Computed values

## TiPd₄Al₃ in R-3m, No. 166, Al-site Zn (ZnAl) (site 1 of 2), 1 of 12 replaced
AM05 results
density of states within about 0.4 eV of the Fermi energy: 0.547 states/eV per atom

## Y₂Au₃AgGa₄ in P-4m2, No. 115, neutral Au-site vacancy (VAu) (5-fold site), periodic cell with 30 atoms
HSE06 hybrid DFT results
density of states within about 0.4 eV of the Fermi energy: 0.406 states/eV per atom

## EuFe₄Al₈ in I4/mmm, No. 139, neutral O interstitial (Oᵢ), periodic cell with 26 atoms
mBEEF results
density of states within about 0.4 eV of the Fermi energy: 0.708 states/eV per atom
spin polarization near the Fermi level: 12.18 %
total magnetization of the cell: 26.66 μ_B
largest local spin magnetic moment μ_spin: 6.553 μ_B

## half-Heusler HfRuSb, neutral Hf-site vacancy (VHf), periodic cell with 24 atoms
DFT-LDA results
density of states within about 0.4 eV of the Fermi energy: 0.851 states/eV per atom

## UNi4In in F-43m
HSE06 hybrid DFT results
density of states within about 0.4 eV of the Fermi energy: 0.565 states/eV per atom

## Y₅Pd₄In in P4/mmm, No. 123, Y-site Sr (SrY) (14-fold site), 1 of 20 replaced
DFT (PBEsol) results
density of states within about 0.4 eV of the Fermi energy: 0.648 states/eV per atom

## HfZr₂Se₃Te₃, Te-site Sb (SbTe) (site 3 of 3) in a sheet, 1 of 9 replaced
DFT (PBEsol) results
density of states within about 0.4 eV of the Fermi energy: 0.262 states/eV per atom

## D019 MoIr₃, Ir-site Zn (ZnIr), 1 of 18 replaced
SOGGA results
density of states within about 0.4 eV of the Fermi energy: 0.652 states/eV per atom